Simulation summary

Cl₆CsNb in R3̄ (at 2 GPa) was studied in r2SCAN (remark: without LO-TO splitting), where its highest-frequency Γ mode without LO–TO splitting equals 373 cm⁻¹.
Within PBEsol, ScZn₂Zr in Amm2 (remark: without LO-TO splitting) is found to have a highest-frequency Γ mode without LO–TO splitting of 237 cm⁻¹.